Simulation summary

With DD-r2SCAN + one-dimensional multiphonon theory with HSE06 coupling, we obtain for Ba_Hf in baddeleyite-type HfO₂ (net spin 1 μB at charge +1 and 0 μB at charge 0) (remark: the host also self-traps holes; from an extrapolated curve; near or past the s-wave limit, so it only shows fast capture; such values missed their lab check badly, and real capture can be far faster) a direct MPE hole capture cross section at 300 K (initial charge 0) of 6.8e-14 cm².